First-principles data

Compound & Symmetry & Case & Theory & Result & measured \\
\hline
NiAs$_{2}$ & Fm-3m, #225 & - & DFT-PBE & min. optical phonon freq. at Γ (imag. as negative) 157.1 cm⁻¹ & - \\
SnSi3 & P3m1 & +3.6% uniaxial strain along [1-100], other dimensions held & DFT (LDA) & min. optical phonon freq. at Γ (imag. as negative) 72.41 cm⁻¹ & - \\
MgAgP & Pnma & - & MACE-MPA-0 (machine-learned potential) & min. optical phonon freq. at Γ (imag. as negative) 25.49 cm⁻¹ & - \\
TiMo & Cmmm, #65 & -2.4% axial strain along [010] at fixed cross-section & SevenNet-l3i5 (machine-learned potential) & min. optical phonon freq. at Γ (imag. as negative) 113.2 cm⁻¹ & - \\
FePtB$_{2}$ & Pmc2$_{1}$, #26 & - & DFT-PBEsol & min. optical phonon freq. at Γ (imag. as negative) 90.17 cm⁻¹ & - \\
ScAl$_{3}$O$_{6}$ & R3, #146 & +3.6% axial strain along [0001] at fixed cross-section & MACE-MPA-0 (machine-learned potential) & min. optical phonon freq. at Γ (imag. as negative) 212.6 cm⁻¹ & - \\
TaOs$_{2}$Al & Fm-3m, #225 & keeping the VOs$_{2}$Al lattice & DFT-PBE & min. optical phonon freq. at Γ (imag. as negative) 195.9 cm⁻¹ & - \\
cubic BaF2 & Fm-3m & +0.8% uniaxial strain along [111] & DFT-PBE & min. optical phonon freq. at Γ (imag. as negative) 159.7 cm⁻¹; average high-frequency dielectric constant 2.329 & unstrained BaF2 (Fm-3m): electronic permittivity = 2.16 \\
Hg$_{5}$MnSe$_{2}$Te$_{4}$ & Cm, #8 & - & MACE-MPA-0 (machine-learned potential) & min. optical phonon freq. at Γ (imag. as negative) 23.24 cm⁻¹ & - \\
Y$_{4}$GaSb & R-3m, #166 & - & PET-MAD-S 1.6 (machine-learned potential) & min. optical phonon freq. at Γ (imag. as negative) 63.19 cm⁻¹ & - \\
FeSi-type CoGe & - & P = 8 GPa & PET-MAD-S 1.6 (machine-learned potential) & min. optical phonon freq. at Γ (imag. as negative) 151.7 cm⁻¹ & - \\
MoWB$_{2}$ & I4$_{1}$md, #109 & - & MACE-MPA-0 (machine-learned potential) & min. optical phonon freq. at Γ (imag. as negative) 123.6 cm⁻¹ & - \\
CaZn$_{3}$O$_{4}$ & Pm, #6 & - & rigid-ion Morse (force field) & min. optical phonon freq. at Γ (imag. as negative) 77.56 cm⁻¹ & - \\
Si$_{2}$CGe & P-4m2, #115 & - & DFT-PBE & min. optical phonon freq. at Γ (imag. as negative) 147.2 cm⁻¹ & - \\
alpha-Zr & P6$_{3}$/mmc, #194 & - & DFT-PBE & min. optical phonon freq. at Γ (imag. as negative) 76.22 cm⁻¹ & - \\
Nb$_{2}$CN & Pmm2, #25 & (100) plane strained biaxially by -1% & SevenNet-l3i5 (machine-learned potential) & min. optical phonon freq. at Γ (imag. as negative) 147.2 cm⁻¹ & - \\
sinoite (Si$_{2}$N$_{2}$O) & - & +3% axial strain along [010] at fixed cross-section & DFT-PBE & min. optical phonon freq. at Γ (imag. as negative) 170.0 cm⁻¹; average high-frequency dielectric constant 3.368; mean long-wavelength refractive index 1.835 & unstrained Si2N2O (sinoite, Cmc21): refractive index = 1.855 (at 589 nm, greatest principal value) \\
V$_{6}$FeAu & Pm-3, #200 & - & SevenNet-l3i5 (machine-learned potential) & min. optical phonon freq. at Γ (imag. as negative) 131.2 cm⁻¹ & - \\
InGa$_{4}$AlSb$_{6}$ & Cm, #8 & - & PET-OMat-S (machine-learned potential) & min. optical phonon freq. at Γ (imag. as negative) 36.69 cm⁻¹ & - \\
ZrNbSi4 & F222 & - & PET-OMat-S (machine-learned potential) & min. optical phonon freq. at Γ (imag. as negative) 169.5 cm⁻¹ & - \\
NiGa$_{2}$S$_{2}$Se$_{2}$ & C2, #5 & - & SevenNet-l3i5 (machine-learned potential) & min. optical phonon freq. at Γ (imag. as negative) 65.81 cm⁻¹ & - \\
NbSiC$_{2}$ & P6$_{3}$mc, #186 & - & DFT-PBEsol & min. optical phonon freq. at Γ (imag. as negative) 69.42 cm⁻¹ & - \\
hexagonal InGaO$_{3}$ & - & - & PW91 & min. optical phonon freq. at Γ (imag. as negative) 87.19 cm⁻¹ & - \\
CdHgSeTe & P3m1, #156 & - & DFT-PBE & min. optical phonon freq. at Γ (imag. as negative) 23.48 cm⁻¹ & - \\